{"compound": "RhCl(CO)2 + SiH3 → Rh(CO)2 + SiH3Cl (abstraction, gas phase)", "method": "transition-state theory with Eckart tunneling on ωB97M-V//ωB97X-D3(BJ)", "remark": "not checked against measurements; in ωB97M-V at 300 °C it's limited by collisions, so only an upper bound; overstated, as the saddle lies below the reactants", "log10 of the reaction probability per collision (100 °C, high-pressure limit)": 0.0, "log10 of the reaction probability per collision (200 °C, high-pressure limit)": 0.0, "log10 of the reaction probability per collision (300 °C, high-pressure limit)": 0.0, "log10 of the reaction probability per collision (400 °C, high-pressure limit)": 0.0}
{"compound": "the gas-phase reaction MoH2Cp2 + Si(OH)(NH2)3 → MoH2(OSi(NH2)3)Cp + CpH", "system": "second reactant: a molecular model of a silanol on nitride; surface modeled: silicon nitride", "method": "transition-state theory with Eckart tunneling on ωB97M-V//ωB97X-D3(BJ)", "remark": "not checked against measurements", "log10 of the reaction probability per collision (100 °C, high-pressure limit)": -29.9, "log10 of the reaction probability per collision (200 °C, high-pressure limit)": -25.2, "log10 of the reaction probability per collision (300 °C, high-pressure limit)": -22.1, "log10 of the reaction probability per collision (400 °C, high-pressure limit)": -19.8}
{"compound": "gas-phase reaction Ru(chd)(CO)2 + Si(OH)3(Si(OH)3) → Ru(Si(OH)3)2(chd)(CO)2", "system": "second reactant: a molecular model of an oxygen vacancy, which is an Si-Si bond; surface modeled: silica; chd: 1,3-cyclohexadiene", "method": "transition-state theory with Eckart tunneling on ωB97M-V//ωB97X-D3(BJ)", "remark": "not checked against measurements; overstated, as the saddle lies below the reactants", "log10 of the reaction probability per collision (100 °C, high-pressure limit)": -4.9, "log10 of the reaction probability per collision (200 °C, high-pressure limit)": -5.5, "log10 of the reaction probability per collision (300 °C, high-pressure limit)": -5.9, "log10 of the reaction probability per collision (400 °C, high-pressure limit)": -6.1}
{"compound": "clean W(110) surface", "system": "reaction SiH3(NiPr2) → SiH2(NiPr2)* + H* (SiH3(NiPr2) = (diisopropylamino)silane), at a gas pressure of 10 Pa, in a 1.13 nm² simulation cell", "method": "transition-state theory on optB88-vdW//r²SCAN+rVV10", "remark": "r2SCAN+rVV10 missed its lab check on sticking probabilities; an upper limit; no saddle was found", "log10 of the reaction probability per collision (250 °C)": 0.0}
{"compound": "clean Cu(111) surface", "system": "reaction Hf(NMe2)4 → C8H23HfN4* + H* (by C-H scission; Hf(NMe2)4 = tetrakis(dimethylamido)hafnium) at a full inhibitor layer of CF3COOH (bound by CF3COOH → C2O2F3* + ½ H2; 6.1 per nm²), at a gas pressure of 10 Pa, in a 1.48 nm² simulation cell", "method": "transition-state theory on r²SCAN+rVV10", "remark": "not checked against measurements; a higher saddle may lie on the way; a surface atom is drawn up, over an unknown barrier; an unconfirmed saddle; the inhibitors move aside, over an unknown barrier; with estimated vibrations", "log10 of the reaction probability per collision (250 °C)": -31.8}
{"compound": "amorphous Al2O3 surface bearing 7.2 OH groups per nm²", "system": "reaction [C2H5O]* + Mo(PhEt)2 → [C2H5O]Mo(PhEt)* + PhEt (Mo(PhEt)2 = bis(ethylbenzene)molybdenum) at a full inhibitor layer of ethanol (bound by EtOH + OH* → C2H5O* + H2O; 5.4 per nm²), at a gas pressure of 10 Pa, in a 1.11 nm² simulation cell", "method": "transition-state theory on rev-vdW-DF2//r²SCAN+rVV10", "remark": "not checked against measurements; an unconfirmed saddle; one patch of a glass that a learned potential made; the slab has a lower form; with estimated vibrations", "log10 of the reaction probability per collision (250 °C)": -28.7}
{"compound": "the gas-phase abstraction Co(tmeda)Cl2 + CH3 → Co(tmeda)Cl + CH3Cl", "system": "tmeda: tetramethylethylenediamine", "method": "transition-state theory with Eckart tunneling on ωB97M-V//ωB97X-D3(BJ)", "remark": "not checked against measurements", "log10 of the reaction probability per collision (100 °C, high-pressure limit)": -18.3, "log10 of the reaction probability per collision (200 °C, high-pressure limit)": -15.5, "log10 of the reaction probability per collision (300 °C, high-pressure limit)": -13.7, "log10 of the reaction probability per collision (400 °C, high-pressure limit)": -12.4}
{"compound": "homogeneous gas-phase silylation step HfI4 + SiH4 → Hf(SiH3)I3 + HI", "method": "transition-state theory with Eckart tunneling on ωB97M-V//ωB97X-D3(BJ)", "remark": "not checked against measurements", "log10 of the reaction probability per collision (100 °C, high-pressure limit)": -30.8, "log10 of the reaction probability per collision (200 °C, high-pressure limit)": -24.9, "log10 of the reaction probability per collision (300 °C, high-pressure limit)": -21.0, "log10 of the reaction probability per collision (400 °C, high-pressure limit)": -18.2}
{"compound": "vapor-phase conversion of BCl3 and SiH2I2 into BCl2I and SiH2ClI by exchange of ligands", "method": "transition-state theory with Eckart tunneling on ωB97M-V//ωB97X-D3(BJ)", "remark": "not checked against measurements", "log10 of the reaction probability per collision (100 °C, high-pressure limit)": -23.0, "log10 of the reaction probability per collision (200 °C, high-pressure limit)": -19.2, "log10 of the reaction probability per collision (300 °C, high-pressure limit)": -16.8, "log10 of the reaction probability per collision (400 °C, high-pressure limit)": -15.0}
{"compound": "clean NiAl(110) surface", "system": "reaction [C6H6N]* + MoCl5 → Cl* + [C6H6N]MoCl4 at a full inhibitor layer of aniline (bound by aniline → C6H6N* + ½ H2; 4.3 per nm²), at a gas pressure of 10 Pa, in a 0.92 nm² simulation cell", "method": "transition-state theory on rev-vdW-DF2//r²SCAN+rVV10", "remark": "not checked against measurements; a lower path may exist; from a constrained structure, not a true saddle; the top may be a constrained point on the way into the layer; with estimated vibrations", "log10 of the reaction probability per collision (400 °C)": -15.6}
{"compound": "bare TiN(100)", "system": "reaction [C4H9S]* + Ru(EtCp)(dmpd) → dmpd* + [C4H9S]Ru(EtCp) (Ru(EtCp)(dmpd) = (2,4-dimethylpentadienyl)(ethylcyclopentadienyl)ruthenium) at a full inhibitor layer of butanethiol (bound by BuSH → C4H9S* + ½ H2; 5.6 per nm²), less one molecule per cell,, 1.78 nm² cell, gas at 10 Pa", "method": "transition-state theory on rev-vdW-DF2//r²SCAN+rVV10", "remark": "not checked against measurements; from a constrained structure, not a true saddle; the reference layer relaxed to a lower form; with estimated vibrations", "log10 of the reaction probability per collision (250 °C)": -59.5}
{"compound": "the gas-phase oxidative addition Ru(acac)2(CO) + NH3 → RuH(acac)2(NH2)(CO)", "system": "acac: acetylacetonate", "method": "transition-state theory with Eckart tunneling on ωB97M-V//ωB97X-D3(BJ)", "remark": "this method missed its lab check on rates; may be far slower at low pressure; the pair may be trapped as a complex", "log10 of the reaction probability per collision (100 °C, high-pressure limit)": -32.8, "log10 of the reaction probability per collision (200 °C, high-pressure limit)": -26.8, "log10 of the reaction probability per collision (300 °C, high-pressure limit)": -22.8, "log10 of the reaction probability per collision (400 °C, high-pressure limit)": -20.0}
{"compound": "the gas-phase ligand exchange Si(CH3)3(N(CH3)2) + SiH3N(CH3)2 → Si(CH3)2(N(CH3)2)2 + SiH3CH3", "method": "transition-state theory with Eckart tunneling on ωB97M-V//ωB97X-D3(BJ)", "remark": "not checked against measurements", "log10 of the reaction probability per collision (100 °C, high-pressure limit)": -37.3, "log10 of the reaction probability per collision (200 °C, high-pressure limit)": -31.3, "log10 of the reaction probability per collision (300 °C, high-pressure limit)": -27.3, "log10 of the reaction probability per collision (400 °C, high-pressure limit)": -24.5}
{"compound": "a-WO3 with 4.1 OH/nm² (W native oxide model)", "system": "reaction O-H* + Hf(MeCp)2Me(OMe) → O-Hf(MeCp)2Me* + MeOH (Hf(MeCp)2Me(OMe) = methoxo(methyl)bis(methylcyclopentadienyl)hafnium), at a gas pressure of 10 Pa, in a 1.46 nm² simulation cell", "method": "transition-state theory on r²SCAN+rVV10", "remark": "this method missed its lab check on sticking probabilities; an upper limit; no saddle was found; one patch of a glass that a learned potential made", "log10 of the reaction probability per collision (250 °C)": 0.0}
{"compound": "gas-phase reaction SiF4 + HCOOH → SiF3OCHO + HF", "method": "transition-state theory with Eckart tunneling on ωB97M-V//ωB97X-D3(BJ)", "remark": "this method missed its lab check on rates", "log10 of the reaction probability per collision (100 °C, high-pressure limit)": -11.6, "log10 of the reaction probability per collision (200 °C, high-pressure limit)": -10.2, "log10 of the reaction probability per collision (300 °C, high-pressure limit)": -9.3, "log10 of the reaction probability per collision (400 °C, high-pressure limit)": -8.7}
{"compound": "gas-phase protolysis Ru(C2H5)Cp(CO)2 + CH3CH(CH3)OH → Ru(CH3CH(CH3)O)Cp(CO)2 + C2H6", "method": "transition-state theory with Eckart tunneling on ωB97M-V//ωB97X-D3(BJ)", "remark": "this method missed its lab check on rates", "log10 of the reaction probability per collision (100 °C, high-pressure limit)": -36.0, "log10 of the reaction probability per collision (200 °C, high-pressure limit)": -29.9, "log10 of the reaction probability per collision (300 °C, high-pressure limit)": -25.8, "log10 of the reaction probability per collision (400 °C, high-pressure limit)": -23.0}
{"compound": "a-Si3N4 surface bearing 4.3 NH2 groups and 4.3 NH groups per nm²", "system": "reaction [C5H7O2]* + Mo(C6H6)2 → [C5H7O2]Mo(C6H6)* + C6H6 at a full inhibitor layer of acetylacetone (enol) (bound by Hacac + NH2* → C5H7O2* + NH3; 3.4 per nm²), less one molecule per cell,, at a gas pressure of 10 Pa, in a 1.16 nm² simulation cell", "method": "transition-state theory on rev-vdW-DF2//r²SCAN+rVV10", "remark": "not checked against measurements; a structure isn't fully relaxed; from a constrained structure, not a true saddle; its edge-sharing tetrahedra may be unusually reactive; one patch of a glass that a learned potential made; the slab has a lower form; with estimated vibrations", "log10 of the reaction probability per collision (250 °C)": -11.3}
{"compound": "the gas-phase abstraction Rh(Me-amd)(CO)2 + H → Rh(CH3NC(CH2)NCH3)(CO)2 + H2", "system": "Me-amd: N,N'-dimethylacetamidinate", "method": "transition-state theory with Eckart tunneling on ωB97M-V//ωB97X-D3(BJ)", "remark": "not checked against measurements", "log10 of the reaction probability per collision (100 °C, high-pressure limit)": -7.1, "log10 of the reaction probability per collision (200 °C, high-pressure limit)": -6.3, "log10 of the reaction probability per collision (300 °C, high-pressure limit)": -5.7, "log10 of the reaction probability per collision (400 °C, high-pressure limit)": -5.3}
{"compound": "clean Mo(110) surface", "system": "reaction Et2S2 → C2H5S* + C2H5S* (Et2S2 = diethyl disulfide), at a gas pressure of 10 Pa, in a 1.12 nm² simulation cell", "method": "transition-state theory on optB88-vdW//r²SCAN+rVV10", "remark": "r2SCAN+rVV10 missed its lab check on sticking probabilities; an upper limit; no saddle was found", "log10 of the reaction probability per collision (250 °C)": 0.0}
{"compound": "gas-phase oxidative addition Pt(CH3)2(cod) + HCl → PtH(CH3)2(cod)Cl", "system": "cod: 1,5-cyclooctadiene", "method": "transition-state theory with Eckart tunneling on ωB97M-V//ωB97X-D3(BJ)", "remark": "this method missed its lab check on rates; may be far slower at low pressure", "log10 of the reaction probability per collision (100 °C, high-pressure limit)": -18.0, "log10 of the reaction probability per collision (200 °C, high-pressure limit)": -15.0, "log10 of the reaction probability per collision (300 °C, high-pressure limit)": -13.0, "log10 of the reaction probability per collision (400 °C, high-pressure limit)": -11.6}
{"compound": "the gas-phase silylation Ta(N(CH3)2)5 + SiH4 → Ta(N(CH3)2)4(SiH3) + HN(CH3)2", "method": "transition-state theory with Eckart tunneling on ωB97M-V//ωB97X-D3(BJ)", "remark": "not checked against measurements", "log10 of the reaction probability per collision (100 °C, high-pressure limit)": -22.0, "log10 of the reaction probability per collision (200 °C, high-pressure limit)": -18.4, "log10 of the reaction probability per collision (300 °C, high-pressure limit)": -15.9, "log10 of the reaction probability per collision (400 °C, high-pressure limit)": -14.2}
{"compound": "gas-phase silylation Ni(CH2CHCH2)Cp + SiH2Cl2 → Ni(SiHCl2)Cp + CH3CHCH2", "method": "transition-state theory with Eckart tunneling on ωB97M-V//ωB97X-D3(BJ)", "remark": "not checked against measurements; part of the path wasn't followed, so the barrier may be higher", "log10 of the reaction probability per collision (100 °C, high-pressure limit)": -13.2, "log10 of the reaction probability per collision (200 °C, high-pressure limit)": -11.6, "log10 of the reaction probability per collision (300 °C, high-pressure limit)": -10.5, "log10 of the reaction probability per collision (400 °C, high-pressure limit)": -9.8}
{"compound": "amorphous TiO2 surface bearing 4.1 OH groups per nm²", "system": "reaction O-H* + Hf(OiPr)4 → O-Hf(OiPr)3* + iPrOH (Hf(OiPr)4 = tetraisopropoxohafnium), at a gas pressure of 10 Pa, in a 1.46 nm² simulation cell", "method": "transition-state theory on r²SCAN+rVV10", "remark": "this method missed its lab check on sticking probabilities; no saddle was found; one patch of a glass that a learned potential made; the path is probably at a poor site", "log10 of the reaction probability per collision (250 °C)": 0.0}
{"compound": "amorphous Ta2O5 surface bearing 4.7 OH groups per nm²", "system": "reaction C4H10O3P* + H2O → BuPO3H2 + OH* at a full inhibitor layer of butylphosphonic acid (bound by BuPO3H2 + OH* → PC4H10O3* + H2O; 4.7 per nm²), at a gas pressure of 10 Pa, in a 1.27 nm² simulation cell", "method": "transition-state theory on optB88-vdW//r²SCAN+rVV10", "remark": "r2SCAN+rVV10 missed its lab check on layers' densities and losses; a higher saddle may lie on the way; no saddle was found; one patch of a glass that a learned potential made; the barrier from the intact adsorbed state is unknown; the reference surface relaxed to a lower form; the slab has a lower form", "log10 of the reaction probability per collision (250 °C)": -9.5}